Calculated properties

## amorphous In-Ga oxide (In:Ga = 3:1), O atom (bonded to 4 In; 3.26 Å from the defect) at an O vacancy (charge 0; the missing O was bonded to 2 In and 1 Ga; nearest metals Ga at 1.6 Å, In at 2.0 Å, In at 2.2 Å, Ga at 3.0 Å and In at 3.5 Å)
r2SCAN results
remark: such values missed their lab check; a learned potential made the glass
¹⁷O quadrupolar coupling constant C_Q: 2.23 MHz
η (EFG): 0.84

## low-density a-InGaZnO₄ model with ρ = 5.24 g·cm⁻³, O atom (bonded to 2 In and 1 Zn; 3.59 Å from the defect) at an O vacancy holding one H (charge -1; as H on metal; the missing O was bonded to 2 In and 2 Zn; nearest metals In at 1.7 Å, Zn at 1.8 Å, In at 2.1 Å, Zn at 2.3 Å and Ga at 3.4 Å)
HSE06 on r2SCAN geometries results
remark: such values missed their lab check; a learned potential made the glass; it may ionize in a larger cell; metals trap two of the electrons, and in HSE06 such forms are almost never as stable as charge +1
¹⁷O quadrupolar coupling constant C_Q: 5.08 MHz

## a-In–Ga–Zn–O with cation ratio In:Ga:Zn = 1:1:4, O atom (bonded to 2 Ga and 2 Zn at 1.84 to 2.10 Å), defect-free, quenched sample 3
HSE06 on r2SCAN geometries results
remark: such values missed their lab check; a learned potential made the glass
¹⁷O quadrupolar coupling constant C_Q: 2.34 MHz

## a-In–Ga–Zn–O with cation ratio In:Ga:Zn = 4:1:1, O atom (bonded to 4 In; 2.48 Å from the defect) at an O vacancy (charge +2; the missing O was bonded to 3 In and 1 Ga; nearest metals Ga at 1.6 Å, In at 2.1 Å, In at 2.5 Å, In at 2.8 Å and In at 3.3 Å)
LAK on r2SCAN geometries results
remark: such values missed their lab check; a learned potential made the glass
¹⁷O quadrupolar coupling constant C_Q: 2.34 MHz

## am-In₂O₃, O atom (bonded to 3 In; 3.89 Å from the defect) at interstitial H (charge -1; as a hydroxyl; nearest metals In at 2.6 Å, In at 2.7 Å, In at 2.7 Å, In at 2.8 Å and In at 2.9 Å)
HSE06 on r2SCAN geometries results
remark: such values missed their lab check; a learned potential made the glass; it may ionize in a larger cell; metals trap two of the electrons, and in HSE06 such forms are almost never as stable as charge +1
¹⁷O quadrupolar coupling constant C_Q: 5.91 MHz

## amorphous ternary oxide containing gallium and zinc in a mole ratio of 1 to 5, O atom (bonded to 4 Zn; 3.20 Å from the defect) at an O vacancy (charge +2; the missing O was bonded to 1 Ga and 3 Zn; nearest metals Zn at 2.3 Å, Zn at 2.4 Å, Ga at 2.7 Å, Zn at 2.7 Å and Zn at 3.2 Å)
HSE06 on r2SCAN geometries results
remark: such values missed their lab check; a learned potential made the glass
¹⁷O quadrupolar coupling constant C_Q: 2.88 MHz

## a-In–Ga–Zn–O with cation ratio In:Ga:Zn = 10:1:1, O atom (bonded to 3 In and 1 Zn; 3.39 Å from the defect) at an O vacancy holding one H (charge +1; as H on metal; the missing O was bonded to 3 In; nearest metals In at 1.9 Å, In at 2.2 Å, In at 2.8 Å, In at 3.3 Å and In at 3.6 Å)
r2SCAN results
remark: such values missed their lab check; a learned potential made the glass
¹⁷O quadrupolar coupling constant C_Q: 3.62 MHz
η (EFG): 0.41

## a-In–Ga–Zn–O with cation ratio In:Ga:Zn = 1:1:2, O atom (bonded to 2 Ga and 1 Zn; to 1 Ga and 2 Zn without the defect; 2.66 Å from the defect) at an O vacancy holding one H (charge -1; as H on metal; the missing O was bonded to 2 In and 2 Zn; nearest metals In at 1.7 Å, Zn at 1.9 Å, Zn at 2.0 Å, Zn at 2.6 Å and Zn at 3.3 Å)
LAK on r2SCAN geometries results
remark: such values missed their lab check; a learned potential made the glass; it may ionize in a larger cell; metals trap two of the electrons, and in HSE06 such forms are almost never as stable as charge +1; includes a lasting rearrangement of the glass; the sign means little, as η is near 1
¹⁷O quadrupolar coupling constant C_Q: 4.25 MHz

## amorphous In-Ga-Zn oxide (In:Ga:Zn = 3:1:2), O atom (bonded to 2 In and 1 Ga; to 3 In and 1 Ga without the defect; 2.89 Å from the defect) at interstitial H (charge +1; as a hydroxyl; nearest metals In at 2.6 Å, In at 2.7 Å, Ga at 2.9 Å, In at 3.0 Å and Ga at 3.1 Å)
HSE06 on r2SCAN geometries results
remark: such values missed their lab check; a learned potential made the glass
¹⁷O quadrupolar coupling constant C_Q: -4.29 MHz

## amorphous In-Ga oxide (In:Ga = 1:2), O atom (neighbours Ga at 1.92 Å (which has 6 O), In at 2.08 Å (6 O), In at 2.13 Å (5 O); 3.02 Å from the defect) at interstitial H (charge -1; as H on metal; nearest metals In at 1.8 Å, Ga at 2.1 Å, Ga at 3.1 Å, Ga at 3.4 Å and Ga at 3.7 Å)
LAK on r2SCAN geometries results
remark: such values missed their lab check; a learned potential made the glass; usually not the lowest form at this charge
¹⁷O quadrupolar coupling constant C_Q: 4.52 MHz
η (EFG): 0.40

## amorphous ternary oxide containing indium and zinc in a mole ratio of 1 to 3, O atom (bonded to 1 In and 3 Zn; 2.48 Å from the defect) at an O vacancy holding one H (charge -1; as H on metal; the missing O was bonded to 1 In and 3 Zn; nearest metals Zn at 1.9 Å, Zn at 2.0 Å, Zn at 2.1 Å, In at 2.1 Å and Zn at 3.0 Å)
LAK on r2SCAN geometries results
remark: such values missed their lab check; a learned potential made the glass; it may ionize in a larger cell; metals trap two of the electrons, and in HSE06 such forms are almost never as stable as charge +1
¹⁷O quadrupolar coupling constant C_Q: 2.14 MHz

## a-In–Ga–Zn–O with cation ratio In:Ga:Zn = 2:2:1, O atom (bonded to 2 Ga and 1 Zn at 1.83 to 1.93 Å), defect-free, quenched sample 2
r2SCAN with semicore states results
remark: such values missed their lab check; a learned potential made the glass
¹⁷O quadrupolar coupling constant C_Q: 5.26 MHz